With r²SCAN, we obtain for Fe2CoAl (P4mm) a mean net atomic charge of Fe from Bader analysis of -0.29 e, a mean net atomic charge of Co from Bader analysis of -1.02 e and a mean net atomic charge of Al from Bader analysis of 1.60 e.

With r²SCAN, we obtain for the calcium yttrium rhodium boride CaYRh6B4 (Pmmm) a mean net atomic charge of Ca from Bader analysis of 1.37 e, a mean net atomic charge of Y from Bader analysis of 1.64 e, a mean net atomic charge of Rh from Bader analysis of -0.46 e and a mean net atomic charge of B from Bader analysis of -0.06 e.

With r²SCAN, we obtain for BaLaAg2 intermetallic (Pmn2_1) a mean net atomic charge of Ba from Bader analysis of 1.08 e, a mean net atomic charge of La from Bader analysis of 1.29 e and a mean net atomic charge of Ag from Bader analysis of -1.18 e.

Calculations on the yttrium copper tungsten oxide YCuW2O8 (P-1) with r²SCAN yield a mean net atomic charge of Y from Bader analysis of 2.36 e, a mean net atomic charge of Cu from Bader analysis of 0.83 e, a mean net atomic charge of W from Bader analysis of 3.08 e and a mean net atomic charge of O from Bader analysis of -1.17 e.

Calculations on Rb3Mg2Br2Cl5 (I4/mmm) with r2SCAN+rVV10 yield a mean net atomic charge of Rb from Bader analysis of 0.86 e, a mean net atomic charge of Mg from Bader analysis of 1.74 e, a mean net atomic charge of Br from Bader analysis of -0.84 e and a mean net atomic charge of Cl from Bader analysis of -0.88 e.

With r²SCAN, we obtain for TiNi14Al intermetallic (P4/mmm) a mean net atomic charge of Ti from Bader analysis of 1.43 e, a mean net atomic charge of Ni from Bader analysis of -0.25 e and a mean net atomic charge of Al from Bader analysis of 2.07 e.

With r2SCAN+rVV10, we obtain for the barium calcium magnesium phosphide BaCaMgP2 (Cmc2_1) a mean net atomic charge of Ba from Bader analysis of 1.34 e, a mean net atomic charge of Ca from Bader analysis of 1.40 e, a mean net atomic charge of Mg from Bader analysis of 1.57 e and a mean net atomic charge of P from Bader analysis of -2.16 e.

With r²SCAN, we obtain for AlVMoO7 (Pnma) a mean net atomic charge of Al from Bader analysis of 2.62 e, a mean net atomic charge of V from Bader analysis of 2.27 e, a mean net atomic charge of Mo from Bader analysis of 2.83 e and a mean net atomic charge of O from Bader analysis of -1.10 e.

Calculations on the barium palladium zinc boride Ba2Pd6ZnB (R-3m) with r²SCAN yield a mean net atomic charge of Ba from Bader analysis of 1.25 e, a mean net atomic charge of Pd from Bader analysis of -0.46 e, a mean net atomic charge of Zn from Bader analysis of 0.12 e and a mean net atomic charge of B from Bader analysis of 0.15 e.

Calculations on Sr6IrBi2 intermetallic (P-62m) with r2SCAN+rVV10 yield a mean net atomic charge of Sr from Bader analysis of 1.22 e, a mean net atomic charge of Ir from Bader analysis of -3.14 e and a mean net atomic charge of Bi from Bader analysis of -2.10 e.

Calculations on the barium lutetium fluoride BaLuF5 (C2/c) with r²SCAN yield a mean net atomic charge of Ba from Bader analysis of 1.74 e, a mean net atomic charge of Lu from Bader analysis of 2.37 e and a mean net atomic charge of F from Bader analysis of -0.82 e.

Calculations on Hf2MnCu intermetallic (Fm-3m) with r²SCAN yield a mean net atomic charge of Hf from Bader analysis of 1.23 e, a mean net atomic charge of Mn from Bader analysis of -1.33 e and a mean net atomic charge of Cu from Bader analysis of -1.12 e.